Relaxed structures from a DFT study of B on P's site in Ga3AlP4 (P-43m)

They can include metastable forms and reference structures, such as a clean host or a free molecule. Learned potentials proposed many of the starting structures, and made any amorphous part.

A periodic cell (Al6BGa18P23, charge -2), relaxed in r2SCAN with forces of up to 0.12 eV/Å left:
48
Lattice="-5.4595 -5.4595 5.4595 -5.4595 5.4595 5.4595 -5.4595 0 -10.9189" pbc="T T T"
Ga -8.158 -0.019 -8.168
P -6.788 1.395 -6.858
P -9.52 -1.383 -6.797
Al -10.914 -0.019 -5.46
Al -5.485 -0.018 -5.479
Ga -8.162 2.733 -5.478
Al -10.756 -5.316 -5.311
Ga -8.369 -2.909 -5.29
B -9.559 -4.108 -4.107
P -12.247 -1.387 -4.067
P -6.857 -1.389 -4.129
P -9.553 1.374 -4.098
P -4.099 1.361 -4.11
P -12.245 4.122 -4.122
Ga -10.736 -2.907 -2.912
Ga -5.498 -2.722 -2.732
Ga -13.617 -0.016 -2.711
Ga -8.192 -0.024 -2.735
Ga -2.717 0.02 -2.725
Ga -10.934 2.733 -2.711
P -9.585 -1.388 -1.398
P -4.091 -1.367 -1.371
P -6.823 1.368 -1.369
P -9.536 4.124 -1.393
P -15.027 -1.342 -1.339
P -12.309 1.393 -1.334
Ga -8.19 -2.723 -0.035
Al -10.937 -0.019 -0.025
Al -5.449 0.009 0.001
Ga -8.209 2.745 -0.019
P -6.82 -1.367 1.361
P -12.316 -1.331 1.385
P -9.569 1.367 1.357
P -4.072 1.366 1.367
P -6.821 4.093 1.362
Ga -13.835 0.164 2.55
Ga -10.933 -2.713 2.704
Ga -8.193 0.008 2.723
Ga -5.435 2.744 2.74
Ga -5.45 -2.721 2.758
P -6.788 -4.125 4.12
P -9.556 -1.366 4.097
P -12.318 1.334 4.06
P -6.82 1.371 4.095
Al -10.932 0.022 5.446
Ga -8.148 -2.72 5.456
Ga -8.176 2.744 5.48
P -9.548 1.359 6.834

A periodic cell (Al6BGa18P23, atomic moments summing to 1.1 μB), relaxed in r2SCAN with forces of up to 0.20 eV/Å left:
48
Lattice="-5.4595 -5.4595 5.4595 -5.4595 5.4595 5.4595 -5.4595 0 -10.9189" pbc="T T T"
P -6.808 -1.319 -9.55
Ga -8.202 -0.021 -8.156
P -9.562 -1.414 -6.781
P -6.845 1.375 -6.827
Al -5.497 -0.004 -5.468
Ga -8.202 2.742 -5.469
Al -10.849 -5.327 -5.356
Ga -8.261 -2.911 -5.367
B -9.557 -4.013 -4.074
P -12.283 -1.389 -4.092
P -6.858 -1.401 -4.113
P -9.568 1.374 -4.103
P -4.115 1.371 -4.098
Ga -10.876 -2.903 -2.856
Ga -8.203 -0.015 -2.75
Ga -5.456 -2.709 -2.742
Ga -2.728 0.018 -2.721
Ga -10.931 2.743 -2.736
P -6.854 -4.068 -1.407
P -9.574 -1.412 -1.425
P -4.101 -1.344 -1.366
P -12.289 1.368 -1.379
P -6.84 1.374 -1.382
P -9.572 4.161 -1.421
P -15.028 -1.301 -1.322
Al -10.917 -0.018 -0.054
Ga -8.209 -2.722 -0.019
Al -5.47 0.024 0.005
Ga -8.197 2.772 -0.04
P -12.306 -1.328 1.335
P -9.565 1.381 1.322
P -6.839 -1.356 1.354
P -4.104 1.377 1.391
P -6.83 4.121 1.355
Ga -13.719 0.122 2.593
Ga -10.948 -2.706 2.714
Ga -5.469 -2.718 2.725
Ga -8.202 0.025 2.71
Ga -5.47 2.769 2.748
P -6.812 -4.071 4.118
P -9.571 -1.349 4.08
P -6.827 1.376 4.093
Al -10.936 0.023 5.431
Ga -8.208 -2.712 5.456
Al -5.471 -0.013 5.465
Ga -8.176 2.76 5.456
P -9.555 1.381 6.809
Ga -8.185 -0.011 8.178

A periodic cell (Al6BGa18P23, charge +2), relaxed in r2SCAN with forces of up to 0.21 eV/Å left:
48
Lattice="-5.4595 -5.4595 5.4595 -5.4595 5.4595 5.4595 -5.4595 0 -10.9189" pbc="T T T"
P -6.967 1.438 -6.765
Ga -7.932 -2.464 -5.732
Al -5.494 0.165 -5.487
Al -10.952 -0.001 -5.414
Ga -8.295 2.777 -5.44
Al -10.868 -5.441 -5.34
P -6.763 -1.326 -4.108
P -9.576 1.373 -4.081
P -12.214 -1.431 -4.039
B -10.229 -4.78 -3.411
Ga -10.976 2.78 -2.865
Ga -10.859 -2.902 -2.72
Ga -13.609 -0.038 -2.746
Ga -8.222 -0.009 -2.748
Ga -2.699 0.007 -2.68
P -9.93 4.779 -2.027
P -9.533 -1.424 -1.408
P -4.095 -1.355 -1.379
P -6.786 1.34 -1.432
P -12.222 1.371 -1.396
P -6.728 -4.033 -1.335
P -15.036 -1.294 -1.341
Al -10.844 -0.011 -0.066
Ga -8.174 -2.71 0.008
Al -5.434 -0.006 0.012
Ga -7.888 2.482 0.235
P -12.204 -1.399 1.288
P -1.501 -1.366 1.309
P -9.497 -4.102 1.364
P -6.789 -1.384 1.363
P -9.543 1.342 1.355
P -4.095 1.393 1.359
P -6.788 4.143 1.377
Ga -5.471 -2.792 2.728
Ga -10.83 -2.734 2.715
Ga -8.123 -0.023 2.743
Ga -2.774 0.021 2.739
Ga -10.858 2.756 2.697
Ga -5.421 2.744 2.766
Ga -13.228 -0.189 2.914
P -9.504 -1.372 4.089
P -4.163 -1.37 4.097
P -6.81 1.378 4.103
P -6.784 -4.117 4.15
Ga -8.24 2.707 5.422
Ga -8.139 -2.727 5.479
Al -10.835 -0.006 5.462
P -9.525 1.342 6.844

A periodic cell (Al6BGa18P23, charge +2, atomic moments summing to 1 μB), relaxed in r2SCAN with forces of up to 0.11 eV/Å left:
48
Lattice="-5.4595 -5.4595 5.4595 -5.4595 5.4595 5.4595 -5.4595 0 -10.9189" pbc="T T T"
P -6.895 1.342 -6.791
P -9.603 -1.452 -6.728
Al -5.481 -0.036 -5.468
Ga -8.203 -2.925 -5.444
Al -10.915 0 -5.423
Ga -8.128 2.746 -5.33
P -6.874 -1.439 -4.137
P -4.12 1.33 -4.104
P -9.557 1.381 -4.09
Ga -8.164 0.002 -2.777
Ga -5.471 -2.723 -2.742
Ga -2.788 -0.007 -2.711
Ga -13.624 0.155 -2.715
Ga -5.398 2.697 -2.684
Ga -10.86 2.808 -2.747
Ga -11.205 -2.474 -2.458
P -9.525 4.204 -1.456
P -9.497 -1.379 -1.382
P -4.131 -1.363 -1.358
P -12.145 1.41 -1.413
P -6.83 1.368 -1.378
P -14.714 -0.824 -0.82
Ga -8.211 2.769 -0.072
Ga -8.191 -2.793 -0.004
Al -10.855 0.011 -0.013
Al -5.51 -0.014 -0.001
Al -0.283 0.066 0.067
B -14.494 0.561 0.556
P -9.535 1.409 1.347
P -6.866 4.145 1.348
P -12.122 -1.405 1.384
P -6.858 -1.383 1.361
P -1.458 -1.369 1.435
P -4.114 1.341 1.403
Ga -13.625 0.032 2.521
Ga -5.747 2.521 2.532
Ga -8.223 -0.012 2.709
Ga -5.509 -2.715 2.753
Ga -2.823 -0.054 2.82
P -12.327 1.358 4.013
P -6.925 -4.039 4.094
P -9.571 -1.347 4.121
P -6.874 1.344 4.156
Al -10.956 0.024 5.422
Ga -8.258 -2.705 5.486
Ga -8.255 2.745 5.478
P -6.902 -1.326 6.841
P -9.619 1.387 6.836

A periodic cell (Al6BGa18P23, charge +4), relaxed in r2SCAN with forces of up to 0.19 eV/Å left:
48
Lattice="-5.4595 -5.4595 5.4595 -5.4595 5.4595 5.4595 -5.4595 0 -10.9189" pbc="T T T"
P -6.828 -1.274 -9.452
B -5.651 0.338 -8.491
P -6.846 1.277 -6.854
Ga -7.82 -2.455 -5.769
Ga -8.211 2.825 -5.491
Al -10.995 -5.292 -5.361
Al -10.933 0.015 -5.424
Al -5.411 0.084 -5.401
P -9.464 1.346 -4.162
P -6.725 -1.364 -4.087
Ga -10.963 -2.853 -2.914
Ga -10.848 2.68 -2.852
Ga -8.168 -0.032 -2.767
Ga -13.623 0.028 -2.721
Ga -2.693 0.014 -2.708
P -9.91 4.656 -1.931
P -9.517 -1.512 -1.52
P -4.073 -1.322 -1.389
P -12.153 1.341 -1.423
P -6.777 1.354 -1.432
P -15.019 -1.194 -1.253
Al -10.784 -0.058 -0.107
Ga -8.144 -2.721 -0.031
Al -5.432 0.013 0.012
Ga -7.836 2.484 0.266
P -12.153 -1.397 1.267
P -6.798 -1.355 1.344
P -9.501 1.323 1.334
P -9.459 -4.073 1.359
P -4.116 1.435 1.388
P -6.746 4.172 1.391
Ga -5.475 -2.758 2.69
Ga -10.819 -2.737 2.713
Ga -10.811 2.717 2.7
Ga -8.121 -0.012 2.754
Ga -2.925 -0.008 2.774
Ga -5.419 2.816 2.817
Ga -13.238 -0.184 2.88
P -6.836 -4.04 4.108
P -9.53 -1.345 4.083
P -12.168 1.413 4.1
P -6.782 1.407 4.114
P -4.166 -1.435 4.152
Ga -8.207 -2.698 5.45
Ga -8.218 2.756 5.377
Al -10.811 0.033 5.464
P -6.846 -1.372 6.822
P -9.479 1.415 6.84

A periodic cell (Al6BGa18P23, charge -1, atomic moments summing to 0.5 μB), relaxed in r2SCAN with forces of up to 0.18 eV/Å left:
48
Lattice="-5.4595 -5.4595 5.4595 -5.4595 5.4595 5.4595 -5.4595 0 -10.9189" pbc="T T T"
P -6.78 -1.313 -9.542
Ga -8.188 -0.014 -8.151
P -9.554 -1.383 -6.802
P -6.812 1.372 -6.835
Al -10.921 -0.007 -5.455
Al -5.482 -0.028 -5.461
Ga -8.168 2.73 -5.462
Ga -8.349 -2.898 -5.361
Al -10.794 -5.3 -5.317
P -12.269 -1.384 -4.086
P -6.867 -1.406 -4.113
P -9.558 1.374 -4.094
P -4.105 1.356 -4.088
B -9.492 -4.048 -4.037
Ga -10.837 -2.913 -2.9
Ga -5.48 -2.727 -2.732
Ga -13.625 -0.009 -2.729
Ga -8.196 -0.02 -2.736
Ga -2.713 0.013 -2.706
Ga -10.926 2.73 -2.703
P -6.862 -4.108 -1.401
P -9.577 -1.413 -1.415
P -4.101 -1.354 -1.356
P -12.304 1.373 -1.352
P -6.828 1.364 -1.364
P -9.543 4.115 -1.381
P -15.006 -1.303 -1.305
Ga -8.203 -2.737 -0.024
Al -10.933 -0.032 -0.033
Al -5.461 0.019 0.017
Ga -8.199 2.745 -0.009
P -9.565 1.36 1.345
P -6.837 -1.363 1.357
P -12.302 -1.347 1.375
P -4.09 1.382 1.393
P -6.818 4.108 1.37
Ga -13.803 0.107 2.573
Ga -10.935 -2.719 2.718
Ga -5.46 -2.714 2.733
Ga -8.196 0.013 2.727
Ga -5.449 2.773 2.766
P -6.792 -4.081 4.134
P -9.564 -1.357 4.094
P -6.821 1.381 4.101
Al -10.934 0.025 5.442
Ga -8.189 -2.71 5.463
Ga -8.164 2.767 5.475
P -9.548 1.375 6.82

A periodic cell (Al6BGa18P23, charge +1, atomic moments summing to 1.7 μB), relaxed in r2SCAN with forces of up to 0.22 eV/Å left:
48
Lattice="-5.4595 -5.4595 5.4595 -5.4595 5.4595 5.4595 -5.4595 0 -10.9189" pbc="T T T"
P -6.82 -1.33 -9.55
Ga -8.2 -0.012 -8.173
P -9.58 -1.396 -6.796
P -6.825 1.363 -6.842
Al -5.48 -0.001 -5.467
Ga -8.2 2.749 -5.474
Al -10.869 -5.35 -5.376
Ga -8.261 -2.819 -5.392
B -9.55 -4.064 -4.086
P -6.858 -1.393 -4.097
P -9.563 1.375 -4.102
P -4.113 1.374 -4.092
Ga -10.872 -2.824 -2.832
Ga -8.193 0.009 -2.742
Ga -2.736 0.006 -2.723
Ga -10.929 2.748 -2.735
P -6.851 -4.076 -1.402
P -9.551 -1.405 -1.416
P -4.107 -1.347 -1.366
P -12.308 1.365 -1.367
P -6.833 1.38 -1.376
P -9.57 4.141 -1.404
P -15.026 -1.313 -1.334
Ga -8.197 -2.731 -0.007
Al -10.926 -0.012 -0.044
Al -5.474 0.015 0.005
Ga -8.185 2.762 -0.026
P -12.305 -1.332 1.341
P -9.559 1.374 1.325
P -6.835 -1.362 1.357
P -4.111 1.379 1.39
P -6.832 4.123 1.357
Ga -13.725 0.108 2.622
Ga -10.941 -2.708 2.726
Ga -5.471 -2.731 2.719
Ga -8.2 0.013 2.709
Ga -10.912 2.732 2.717
Ga -5.484 2.764 2.74
P -6.82 -4.076 4.11
P -9.565 -1.349 4.082
P -6.837 1.379 4.085
Al -10.932 0.011 5.438
Ga -8.185 2.75 5.445
Ga -8.213 -2.726 5.454
Al -5.475 0.013 5.454
P -6.818 -1.383 6.804
P -9.554 1.377 6.806
Ga -8.193 -0.009 8.181

A periodic cell (Al6BGa18P23, charge +3, atomic moments summing to 0.5 μB), relaxed in r2SCAN with forces of up to 0.22 eV/Å left:
48
Lattice="-5.4595 -5.4595 5.4595 -5.4595 5.4595 5.4595 -5.4595 0 -10.9189" pbc="T T T"
P -6.885 1.308 -6.838
P -9.55 -1.543 -6.668
Ga -8.041 -3.027 -5.387
Al -10.906 -0.053 -5.432
Al -5.509 -0.019 -5.443
Ga -8.173 2.672 -5.435
P -6.853 -1.43 -4.106
P -9.553 1.363 -4.127
P -4.212 1.427 -4.104
Ga -8.172 0.008 -2.787
Ga -10.819 2.838 -2.83
Ga -5.464 -2.705 -2.723
Ga -2.869 0.052 -2.725
Ga -13.608 0.175 -2.726
Ga -11.233 -2.45 -2.451
P -12.079 1.439 -1.506
P -6.829 -4.052 -1.356
P -9.486 -1.388 -1.4
P -4.135 -1.35 -1.351
P -6.869 1.407 -1.392
P -9.562 4.17 -1.391
P -14.646 -0.781 -0.784
Al -0.398 -0.147 -0.204
Al -10.805 0.068 -0.1
Ga -8.198 -2.748 0.041
Al -5.529 0.006 -0.023
Ga -8.23 2.753 -0.022
B -13.815 0.24 0.689
P -12.307 -1.226 1.207
P -1.456 -1.372 1.4
P -6.858 -1.346 1.38
P -4.142 1.321 1.415
P -9.555 1.397 1.376
P -6.908 4.169 1.374
Ga -5.807 2.485 2.502
Ga -5.488 -2.692 2.748
Ga -8.235 -0.008 2.732
Ga -10.974 -2.629 2.776
Ga -2.841 -0.1 2.821
Ga -13.742 0.163 2.798
P -6.95 -4.005 4.061
P -9.602 -1.329 4.132
P -6.872 1.324 4.171
Ga -8.296 -2.728 5.5
Al -10.955 0.022 5.474
Ga -8.271 2.723 5.47
P -6.929 -1.336 6.831
P -9.618 1.389 6.85

A periodic cell (Al6BGa18P23, charge +2), relaxed in r2SCAN with forces of up to 0.22 eV/Å left:
48
Lattice="-5.4595 -5.4595 5.4595 -5.4595 5.4595 5.4595 -5.4595 0 -10.9189" pbc="T T T"
P -9.571 -1.442 -6.754
P -6.888 1.356 -6.789
Ga -8.21 -2.943 -5.468
Al -10.895 -0.012 -5.434
Al -5.49 -0.043 -5.447
Ga -8.125 2.764 -5.327
P -6.888 -1.434 -4.145
P -4.131 1.349 -4.106
P -9.539 1.382 -4.111
Ga -5.508 -2.732 -2.75
Ga -8.16 0.003 -2.781
Ga -10.824 2.79 -2.764
Ga -2.815 -0.005 -2.726
Ga -13.601 0.186 -2.718
Ga -11.194 -2.456 -2.438
P -6.894 -4.115 -1.44
P -9.491 -1.364 -1.367
P -4.145 -1.374 -1.369
P -12.113 1.438 -1.44
P -6.831 1.371 -1.375
P -9.535 4.154 -1.397
P -14.635 -0.712 -0.752
Al -0.371 -0.116 -0.104
Ga -8.185 -2.786 0.001
Al -10.868 0.026 -0.017
Al -5.512 -0.021 -0.012
Ga -8.221 2.736 -0.043
B -14.321 0.617 0.649
P -12.157 -1.356 1.405
P -6.86 -1.377 1.366
P -1.454 -1.39 1.436
P -4.109 1.336 1.386
P -9.546 1.393 1.371
P -6.87 4.145 1.351
Ga -5.771 2.484 2.494
Ga -13.764 0.025 2.59
Ga -5.484 -2.7 2.735
Ga -8.228 -0.019 2.721
Ga -10.871 -2.736 2.778
Ga -2.813 -0.032 2.808
P -6.921 -4.027 4.079
P -9.564 -1.353 4.132
P -6.867 1.338 4.158
Al -10.965 0.025 5.413
Ga -8.247 -2.703 5.5
Ga -8.273 2.732 5.465
P -6.888 -1.322 6.845
P -9.618 1.376 6.829

A periodic cell (Al6BGa18P23, charge +3, atomic moments summing to 0.5 μB), relaxed in r2SCAN with forces of up to 0.10 eV/Å left:
48
Lattice="-5.4595 -5.4595 5.4595 -5.4595 5.4595 5.4595 -5.4595 0 -10.9189" pbc="T T T"
P -6.984 1.4 -6.749
Ga -7.889 -2.444 -5.762
Al -5.483 0.158 -5.46
Al -10.951 -5.414 -5.41
Al -10.947 0.004 -5.415
Ga -8.275 2.801 -5.424
P -12.264 -1.417 -4.072
P -6.75 -1.333 -4.113
P -9.55 1.368 -4.093
B -10.424 -4.96 -3.326
Ga -10.95 2.738 -2.853
Ga -10.99 -2.896 -2.75
Ga -8.2 -0.018 -2.761
Ga -13.616 -0.014 -2.736
Ga -2.697 0.009 -2.698
P -9.88 4.705 -1.96
P -9.53 -1.474 -1.47
P -4.081 -1.345 -1.393
P -6.782 1.342 -1.429
P -12.203 1.355 -1.397
P -6.702 -4.018 -1.339
P -15.019 -1.269 -1.307
Al -10.819 -0.038 -0.085
Ga -8.162 -2.708 -0.009
Al -5.428 -0.004 0.005
Ga -7.854 2.479 0.256
P -12.178 -1.4 1.289
P -9.523 1.329 1.343
P -9.477 -4.09 1.354
P -6.795 -1.363 1.352
P -1.465 -1.332 1.377
P -4.116 1.404 1.375
P -6.764 4.159 1.383
Ga -5.465 -2.764 2.706
Ga -10.822 -2.744 2.718
Ga -10.836 2.749 2.681
Ga -8.127 -0.021 2.754
Ga -2.82 0.026 2.76
Ga -5.427 2.765 2.786
Ga -13.178 -0.181 2.916
P -6.811 -4.068 4.12
P -9.522 -1.362 4.092
P -4.166 -1.38 4.113
P -6.804 1.386 4.109
Ga -8.219 2.742 5.401
Ga -8.189 -2.724 5.468
Al -10.817 0.02 5.468
P -9.496 1.38 6.844

A periodic cell (Al6BGa18P23, charge +3, atomic moments summing to 0.4 μB), relaxed in r2SCAN with forces of up to 0.17 eV/Å left:
48
Lattice="-5.4595 -5.4595 5.4595 -5.4595 5.4595 5.4595 -5.4595 0 -10.9189" pbc="T T T"
P -6.785 -1.255 -9.512
B -5.661 0.343 -8.481
P -9.577 -1.444 -6.763
P -6.877 1.328 -6.812
Ga -8.05 -2.753 -5.535
Ga -8.244 2.825 -5.465
Al -10.907 0.001 -5.445
Al -5.449 0.079 -5.409
Al -10.848 -5.189 -5.332
P -6.758 -1.399 -4.125
P -9.484 1.349 -4.134
Ga -10.982 -2.863 -2.893
Ga -8.151 -0.052 -2.78
Ga -10.878 2.701 -2.835
Ga -13.595 0.024 -2.727
Ga -2.674 0.021 -2.707
P -9.905 4.68 -1.932
P -9.519 -1.513 -1.524
P -4.058 -1.32 -1.391
P -6.773 1.345 -1.433
P -12.167 1.358 -1.414
P -15.013 -1.193 -1.271
Al -10.803 -0.061 -0.132
Ga -8.148 -2.723 -0.035
Al -5.415 0.016 0.011
Ga -7.84 2.482 0.259
P -12.164 -1.392 1.265
P -6.794 -1.352 1.337
P -9.515 1.326 1.327
P -9.473 -4.081 1.357
P -4.084 1.417 1.394
P -6.738 4.167 1.381
Ga -10.833 -2.725 2.71
Ga -5.458 -2.731 2.705
Ga -8.12 -0.002 2.742
Ga -10.825 2.754 2.693
Ga -13.296 -0.058 2.758
Ga -2.865 -0.03 2.785
Ga -5.4 2.808 2.806
P -6.8 -4.046 4.115
P -9.522 -1.346 4.076
P -12.167 1.426 4.09
P -6.77 1.406 4.108
Ga -8.193 -2.709 5.439
Al -10.816 0.037 5.445
Ga -8.202 2.759 5.382
P -6.832 -1.378 6.805
P -9.479 1.416 6.836

A periodic cell (Al6BGa18P23, charge +2), relaxed in r2SCAN with forces of up to 0.19 eV/Å left:
48
Lattice="-5.4595 -5.4595 5.4595 -5.4595 5.4595 5.4595 -5.4595 0 -10.9189" pbc="T T T"
P -6.992 1.434 -6.744
Ga -7.914 -2.451 -5.757
Al -5.498 0.172 -5.488
Al -10.866 -5.445 -5.366
Al -10.951 -0.003 -5.401
Ga -8.291 2.779 -5.429
P -6.77 -1.323 -4.118
P -9.583 1.389 -4.073
P -12.234 -1.426 -4.038
B -10.259 -4.805 -3.426
Ga -10.975 2.797 -2.864
Ga -8.228 -0.01 -2.755
Ga -10.915 -2.929 -2.717
Ga -13.622 -0.029 -2.748
Ga -2.693 0.009 -2.692
P -9.91 4.788 -2.014
P -9.539 -1.436 -1.421
P -4.083 -1.357 -1.388
P -6.781 1.34 -1.432
P -12.217 1.372 -1.398
P -6.721 -4.023 -1.342
P -15.026 -1.302 -1.339
Al -10.839 -0.018 -0.067
Ga -8.171 -2.7 0.002
Al -5.422 -0.011 0.004
Ga -7.869 2.459 0.254
P -12.194 -1.404 1.294
P -1.496 -1.35 1.31
P -9.49 -4.098 1.357
P -6.782 -1.373 1.36
P -9.537 1.339 1.362
P -4.099 1.385 1.364
P -6.781 4.131 1.383
Ga -5.468 -2.777 2.73
Ga -10.818 -2.738 2.72
Ga -2.776 0.024 2.747
Ga -10.859 2.763 2.69
Ga -8.129 -0.034 2.753
Ga -5.417 2.731 2.775
Ga -13.206 -0.181 2.904
P -6.784 -4.106 4.142
P -9.508 -1.375 4.106
P -4.162 -1.363 4.103
P -6.809 1.367 4.106
Ga -8.24 2.706 5.418
Ga -8.145 -2.732 5.484
Al -10.84 -0.005 5.465
P -9.537 1.35 6.841

A periodic cell (Al12BGa36P47, charge -2), relaxed in r2SCAN:
96
Lattice="5.4595 10.9189 5.4595 5.4595 5.4595 -10.9189 -5.4595 10.9189 -5.4595" pbc="T T T"
Ga 2.546 16.548 -13.83
Ga 0 13.676 -13.64
P 1.386 15.041 -12.311
Ga 2.732 19.107 -10.956
Ga 2.77 8.186 -10.918
Al 0.007 10.91 -10.916
Ga -2.731 13.637 -10.908
Ga 2.714 13.661 -10.941
Al -0.01 16.359 -10.946
P 1.368 12.282 -9.556
P 4.091 15.015 -9.559
P 1.36 17.737 -9.576
P 4.093 20.469 -9.56
P 4.125 9.524 -9.528
P -1.364 15.009 -9.546
Ga 5.631 8.003 -8.362
Ga 2.768 5.45 -8.177
Ga -2.718 10.91 -8.152
Ga 2.749 10.896 -8.206
Ga -0.018 13.623 -8.172
Ga 5.464 13.645 -8.196
Ga 2.719 16.378 -8.195
Ga 0.002 19.092 -8.197
Ga 5.462 19.107 -8.191
Ga 2.732 21.836 -8.192
P 6.799 9.525 -6.855
P 4.126 6.839 -6.843
P 1.372 9.549 -6.824
P -1.384 12.298 -6.793
P 4.099 12.28 -6.824
P 1.361 15.009 -6.824
P 6.828 15.011 -6.824
P 4.098 17.734 -6.822
P 1.361 20.47 -6.826
P 6.832 20.465 -6.823
P 4.1 23.196 -6.822
Al 0.003 5.45 -5.453
Ga -2.721 8.216 -5.46
Ga 2.746 8.164 -5.477
Al -0.028 10.899 -5.469
Al 5.473 10.89 -5.482
Ga 2.721 13.633 -5.456
Al 5.473 16.376 -5.452
Ga 2.728 19.098 -5.455
Ga 8.213 13.659 -5.448
Al -0.023 16.35 -5.445
Al -5.302 11.056 -5.302
Ga -2.904 13.463 -5.288
P 1.363 6.822 -4.091
P -1.392 9.581 -4.074
P 4.095 9.55 -4.098
B -4.107 12.276 -4.107
P 1.341 12.278 -4.099
P 6.822 12.277 -4.108
P -1.396 14.986 -4.12
P 4.094 15.01 -4.099
P 9.579 15.033 -4.115
P 1.351 17.737 -4.098
P 6.841 17.735 -4.094
P 4.093 20.467 -4.094
Ga 0.002 2.725 -2.69
Ga 2.712 5.437 -2.71
Ga -2.731 5.466 -2.732
Ga -0.024 8.201 -2.745
Ga 2.723 10.919 -2.74
Ga -0.04 13.649 -2.726
Ga 5.463 13.639 -2.732
Ga -2.726 16.345 -2.725
Ga 2.727 16.376 -2.728
Ga 0.011 19.119 -2.705
Ga 5.471 19.096 -2.732
P -1.359 6.819 -1.358
P 4.095 6.82 -1.36
P 1.359 9.556 -1.369
P -1.394 12.255 -1.393
P 4.097 12.275 -1.362
P 1.359 15.01 -1.367
P 6.825 15.008 -1.367
P -1.364 17.736 -1.364
P 4.097 17.737 -1.361
P 1.389 4.065 -1.335
P 1.345 20.493 -1.34
Al -0.006 5.42 -0.005
Ga 2.722 8.186 0.004
Al -0.023 10.931 -0.022
Al 5.466 10.916 0.013
Ga 2.728 13.648 0.002
Al 0.006 16.381 0.006
P 1.359 6.808 1.359
P 4.094 9.552 1.369
P 1.36 12.274 1.36
P 6.826 12.276 1.38
P 4.097 15.005 1.372
P 1.364 17.755 1.363
Ga 2.749 10.934 2.75
P 4.129 12.249 4.128

A periodic cell (Al12BGa36P47, atomic moments summing to 1.2 μB), relaxed in r2SCAN:
96
Lattice="5.4595 10.9189 5.4595 5.4595 5.4595 -10.9189 -5.4595 10.9189 -5.4595" pbc="T T T"
Al 0.103 16.536 -16.268
B 1.419 17.741 -14.951
Ga 0.009 13.668 -13.642
P 1.386 15.027 -12.304
Ga 2.735 8.2 -10.921
Ga 2.725 13.659 -10.932
Al 0.006 16.361 -10.936
Ga 2.733 19.097 -10.945
P 1.363 12.275 -9.554
P 1.361 17.732 -9.566
P 4.087 20.467 -9.563
P 4.115 9.527 -9.543
P -1.372 15.005 -9.549
P 4.092 15.007 -9.549
Ga 5.547 8.034 -8.354
Ga 2.734 5.455 -8.184
Ga -2.725 10.916 -8.181
Ga 2.741 10.911 -8.194
Ga -0.009 13.646 -8.177
Ga 5.47 13.645 -8.194
Ga 2.723 16.377 -8.189
Ga 0.006 19.093 -8.191
Ga 5.454 19.106 -8.194
Ga 2.732 21.836 -8.191
P 6.812 9.497 -6.877
P 4.113 6.814 -6.844
P 1.372 9.544 -6.83
P -1.384 12.277 -6.804
P 4.109 12.275 -6.827
P 1.362 15.004 -6.813
P 6.832 15.016 -6.82
P 4.093 17.736 -6.822
P 1.363 20.465 -6.826
P 6.818 20.471 -6.829
P 4.095 23.202 -6.829
Ga 2.745 8.183 -5.469
Al -0.01 10.903 -5.458
Al 5.475 10.891 -5.486
Ga 2.729 13.632 -5.454
Ga 8.219 13.672 -5.459
Al 5.461 16.376 -5.454
Ga 2.722 19.096 -5.457
Al 5.454 21.834 -5.461
Ga 2.727 24.56 -5.459
Ga -2.723 8.208 -5.449
Ga -2.88 13.5 -5.366
Al -0.022 16.352 -5.444
P 1.371 6.812 -4.092
P 4.108 9.544 -4.099
P -1.378 9.567 -4.075
P 1.358 12.272 -4.096
P 6.84 12.279 -4.116
P -1.411 14.958 -4.106
P 4.094 15.005 -4.096
P 9.597 15.059 -4.097
P 1.344 17.741 -4.078
P 6.828 17.741 -4.098
P 4.087 20.464 -4.096
Ga -2.851 11.052 -2.866
Ga -0.001 2.74 -2.721
Ga 2.728 5.447 -2.712
Ga -0.008 8.197 -2.733
Ga 2.735 10.917 -2.735
Ga -0.02 13.637 -2.724
Ga 5.462 13.635 -2.737
Ga -2.725 16.358 -2.726
Ga 2.728 16.377 -2.728
Ga 0.002 19.135 -2.695
Ga 5.46 19.101 -2.732
P -1.365 6.814 -1.366
P 4.095 6.815 -1.35
P 1.372 9.549 -1.366
P -1.38 12.253 -1.382
P 4.101 12.276 -1.364
P 1.359 15.008 -1.371
P 6.822 15.003 -1.371
P -1.358 17.74 -1.359
P 4.092 17.743 -1.363
P 1.374 4.064 -1.338
P 1.363 20.522 -1.317
Al -0.005 5.443 -0.005
Ga 2.726 8.185 0.011
Al -0.008 10.915 -0.007
Al 5.468 10.916 0.004
Ga 2.726 13.646 -0.002
Al 0.005 16.374 0.005
Al 5.46 16.376 -0.002
P 1.367 6.806 1.367
P 4.1 9.556 1.373
P 1.365 12.276 1.365
P 6.823 12.282 1.371
P 4.093 15.012 1.36
P 1.361 17.749 1.361
Ga 2.743 10.926 2.743
Ga 2.723 16.38 2.723
P 4.119 12.285 4.12
